Calculated properties

PBEsol+D3 predicts that ordered Cs0.5K0.5NaSe (P4mm) (remark: doubtful: it includes the strain energy of another functional's geometry) has an E_form of -1.2 eV/atom.
DFT-PBEsol gives ScY3O6 (R-3) (+1% strain applied along the [11-20] axis) a static k value of 14.
DFT-PBEsol predicts that Mg3AgAl3Ge2 (P-62m) has a volume per atom of 18 Å^3/atom.
r²SCAN+D3(BJ) gives 1T-zirconium disulfide a frequency of the highest optical mode at Γ in the computed cell of 330.4 cm-1.
GW (G0W0 from PBE) predicts that CuRb5Sb2 (R-3m) (lattice parameters set to K5CuSb2 values) has a calculated band-gap energy of 1.8 eV.
DFT-r2SCAN predicts that YLaO2F2 (P4mm) has a mass density of 5.594 g/cm3, an average nearest-neighbor distance ⟨dNN⟩ of 2.369 Å, an average distance from Y to its 8 nearest neighbors of 2.396 Å and an average distance from La to its 8 nearest neighbors of 2.478 Å.
r²SCAN+D3(BJ) predicts that Sn3HfS3Se5 (P3m1) (+0.5% strain applied along the [11-20] axis) has a volume per atom of 25 Å^3/atom.
DFT-r2SCAN gives ZrLiNaSe3 (C2/m) (+1.6% equibiaxial strain in (001)) a ΔE vs. the undeformed cell of 3.363 meV atom⁻¹ and a mean in-plane stress σ∥ (positive = tensile) of 1.467 GPa.
HISS gives AuSrGe3 (I4mm) a volume per atom of 21 Å^3/atom.
DFT-HSE06 predicts that Ag3AuSc2 (P4mm) has a calculated band-gap energy of 0.0 eV.
SevenNet-0 (machine-learned potential) predicts that InCuC4N4 (P-43m) has an E_form of 0.4 eV/atom.
rev-vdW-DF2 gives GaIn2NaI4 (P2/m) (+0.75% strain applied along the [001] axis) a volume per atom of 39 Å^3/atom.